At the DFT-HSE06 level, the Ge_Si–Si_i complex in Si (charge -1, spin 1/2, about Cs symmetry, nucleus: Si with 4 Si at 2.33 to 2.35 Å, 3.99 Å from the atom with the most spin, mean of 2 alike) (remark: probably depends on the cell's size; sensitive to the k-mesh; the isotropic part lacks core polarization) shows an isotropic ²⁹Si hyperfine coupling a of -36.2 MHz and an axial ²⁹Si hyperfine coupling b (A∥ = a + 2b) of -0.38 MHz.